Simulation summary

Calculations on BaAg2InSe4 (barium silver indium selenide) (I-42m) with DFT-HSE06 (remark: doubtful: it includes the strain energy of another functional's geometry) yield a ΔHf of -0.85 eV per atom. With GAM, we obtain for Cs2MgSnS4 (cesium magnesium tin sulfide) (I-42m) a ΔHf of -0.87 eV per atom. With DFT-PBEsol, we obtain for MnRuBiP3 (Pm) a ΔHf of -0.26 eV per atom. Calculations on Cs2InCrI2Cl4 (I4/mmm) with DFT-PBEsol yield a ΔHf of -1.33 eV per atom. Calculations on Pt4AlGa (Pmc21) with SevenNet-l3i5 (machine-learned potential) yield a ΔHf of -0.66 eV per atom. Calculations on RbK2ReO4 (rubidium potassium rhenium oxide) (I-4) with DFT-r2SCAN yield a ΔHf of -1.80 eV per atom. Calculations on BNbO4 (F-43m) with DFT-PBEsol yield a ΔHf of -2.53 eV per atom. Calculations on Pb2Hg2SeS3 (P3m1) with DFT-PBEsol yield a ΔHf of -0.32 eV per atom. Calculations on CaSn2Se3 (calcium tin selenide) (C2/m) with PBEsol+SOC (remark: doubtful: it includes the strain energy of another functional's geometry) yield a ΔHf of -0.94 eV per atom. With HSE06+D3(BJ), we obtain for ordered GaTe0.5Se0.5 (C2/m) (remark: doubtful: it includes the strain energy of another functional's geometry) a ΔHf of -0.51 eV per atom. With DFT-r2SCAN, we obtain for intermetallic Ta3Nb4Mn (P4/mmm) (remark: doubtful: a missing or small moment may come from starting with too little spin, or none) a ΔHf of 0.04 eV per atom. Calculations on In4AlGa5As8Bi2 (C2) with optB88-vdW (remark: doubtful: it includes the strain energy of another functional's geometry) yield a ΔHf of -0.19 eV per atom. Calculations on intermetallic Y3ScPt4Ag4 (Cm) with DFT-r2SCAN yield a ΔHf of -0.87 eV per atom. Calculations on a two-dimensional crystal of Hf3SnSe6Te2 (Cm) (1 monolayer) with rVV10 yield a ΔHf of -0.80 eV per atom. With SCAN+rVV10, we obtain for intermetallic TaNi2Ga (Fm-3m) (remark: doubtful: it includes the strain energy of another functional's geometry) a ΔHf of -0.40 eV per atom. Calculations on La2Pd5Pt7Sb2 (lanthanum palladium platinum antimonide) (Fmm2) with DFT-r2SCAN yield a ΔHf of -0.56 eV per atom. With DFT-r2SCAN, we obtain for Sc3Hf3Ti2N8 (scandium hafnium titanium nitride) (R-3m) a ΔHf of -2.09 eV per atom. Calculations on LaRuCoB2 (lanthanum ruthenium cobalt boride) (I-4m2) with MACE-MPA-0 (machine-learned potential) yield a ΔHf of -0.49 eV per atom. With DFT-HSE06, we obtain for intermetallic Fe4CoAl (P4/mmm) (remark: doubtful: it includes the strain energy of another functional's geometry) a ΔHf of -0.17 eV per atom. Calculations on Ba4Hg2AsP3 (Cm) with DFT-PBEsol yield a ΔHf of -0.89 eV per atom. Calculations on Bi2O3 (Pbcn) with DFT-HSE06 yield a ΔHf of -1.11 eV per atom. In experiments on Bi2O3 (P21/c), the formation enthalpy is -577 kJ/mol (298 K). With optB86b-vdW, we obtain for MgPb7Se8 (magnesium lead selenide) (C2/m) (remark: doubtful: it includes the strain energy of another functional's geometry) a ΔHf of -0.65 eV per atom. Calculations on UTcC2 (Pnma) with DFT-r2SCAN yield a ΔHf of -0.29 eV per atom. With DFT-r2SCAN, we obtain for Nb3VO8 (niobium vanadium oxide) (Pm) a ΔHf of -2.68 eV per atom.